| formula | symmetry | case | method | remark | result |
|---|---|---|---|---|---|
| single Sr atom on freestanding h-BN monolayer with a 21.8° tilt grain boundary of pentagon-heptagon (5-7) pairs containing B-B bonds | - | - | RPBE on r²SCAN+rVV10 geometries | not checked against measurements; assumes that the spin changes freely | ΔE‡ for downward passage through the sheet, relative to the landing site on the upper face 6.37 eV; energy barrier for penetration through the sheet from below, measured from the landing site 6.19 eV |
| AlCl3 on Ru(0001) | - | - | rev-vdW-DF2 | this method missed its lab check; some starts fell apart, so it may be short-lived | adsorption energy E_ads (negative = bound) -2.33 eV; formation energy relative to Al(s), HCl(g) and H2(g) -5.33 eV |
| polar orthorhombic Hf0.5Zr0.5O2 (space group 29) with cation-site La at 6.25% and compensating O vacancies on 1.56% of the O sublattice | - | (111) film, +2% biaxial strain, one Hf15Zr15La2O63 SQS | r²SCAN+rVV10 | - | effective coordination number of O 3.3; mean bond length at O sites 2.151 Å |
| amorphous mixed oxide of indium, gallium and zinc in the atomic proportions 2:2:1 | - | O atom (bonded to 2 In and 2 Ga; to 2 In and 1 Ga without the defect; 3.34 Å from the defect) at interstitial H (charge -1; as a hydroxyl; nearest metals Ga at 2.7 Å, In at 2.7 Å, In at 2.8 Å, In at 2.9 Å and In at 3.1 Å) | r2SCAN | such values missed their lab check; a learned potential made the glass; metals trap two of the electrons, and in HSE06 such forms are almost never as stable as charge +1 | oxygen-17 quadrupolar coupling C_Q 3.53 MHz; quadrupolar asymmetry parameter ηQ 0.41 |
| substitutional Ru on one Al site 2.3 Å below the Al-terminated θ-CuAl2(001) surface | - | - | BEEF-vdW on rescaled rev-vdW-DF2 geometries | the same calculation in rev-vdW-DF2 missed its lab check on pure metals | E_f(Ru_Al) with respect to solid Ru and Al -0.16 eV; impurity segregation energy, E(this site) − E(same site type 4.7 Å deep) 0.07 eV |
| reaction Al(CH3)(Cp)* → Al(Cp)* + CH3* on Al-terminated γ-TiAl(110) | - | - | optB88-vdW//rev-vdW-DF2 | the same calculation in rev-vdW-DF2 missed its lab check | reaction barrier measured from the adsorbed reactant 0.04 eV |
| Cl on S's site in free-standing monolayer MoS2 (2H) under 4% biaxial tension | - | - | HSE06 | such sites, shapes and spins missed their lab check | net magnetic moment from spin at q = +1 0.0 μ_B; minimum Cl–Mo distance for defect charge +1 2.49 Å; net atomic charge of Cl from Bader analysis, charge state +1 -0.52 e; net magnetic moment from spin at q = 0 1 μ_B; minimum Cl–Mo distance for defect charge 0 2.50 Å; net atomic charge of Cl from Bader analysis, charge state 0 -0.54 e |
| a free-standing (110) film of 4 cation layers cut from rutile (P42/mnm) SnO2 | - | in-plane lattice relaxed, with areas as cut, bare | r²SCAN+rVV10 | not checked against measurements; the k-mesh can miss a band edge | energy from the valence band maximum to the vacuum level (average of both surfaces) 7.89 eV; electron affinity E_vac − EC (avg. of both sides) 6.39 eV; computed VBM–CBM gap (counting any surface states) 1.51 eV |
| gas-phase ion-pair formation e⁻ + GaMe(vinyl) → Ga(vinyl)⁺ + CH3⁻ + e⁻ | - | - | PBE0-D3(BJ)//ωB97X-D3(BJ) | not checked against measurements | Eth (thermochemical, 0 K) 9.27 eV |
| shorted SrIrO3(001)/KNbO3(001)/SrIrO3(001) MFM stack (tetragonal P4mm ferroelectric, IrO2 electrode termination) | - | 17 cation planes thick, ending in KO, cubic perovskite SrIrO3 strained to fit the film, abrupt single-domain model, planes counted from the interface that the polarization points away from | r²SCAN+rVV10 | not checked against measurements | DOS(EF) of cation plane 7 1.3e-06 per eV per cation; DOS(EF) of cation plane 8 2.9e-06 per eV per cation; DOS(EF) of cation plane 9 2.8e-07 per eV per cation; DOS(EF) of cation plane 10 4.3e-06 per eV per cation; DOS(EF) of cation plane 11 6.3e-07 per eV per cation; DOS(EF) of cation plane 12 7.6e-05 per eV per cation |
| ordered Hf0.5Zr0.5O2 | Pc, no. 7 | Co(Hf) defect, total spin moment of 4 μB in the -1 charge state and 3 μB in the -2 charge state | r2SCAN | such energies were too low in their lab check | vertical PL energy, conduction band electron captured by the defect at q = -1 1.83 eV; vertical electron photoionization energy of the defect in charge state -2 3.69 eV |
| ordered Sc0.125Al0.875N | Cm, no. 8 | Sb(Sc) defect, atomically ordered alloy | HSE06 | - | dNN(Sb–N) at q = -2 2.12 Å; Δr(Sb) from the lattice site, q = -2 0.43 Å |